Computed values

Crystal; Space group; System; Functional; Nearest N–Mo separation [angstrom]
Mo; Im-3m; substitutional-interstitial Ti-N pair (Ti on the Mo site), 108-site supercell, pair separation 3.52 Å, 2 common host neighbors, N coordinated by 6 Mo; r2SCAN; 1.94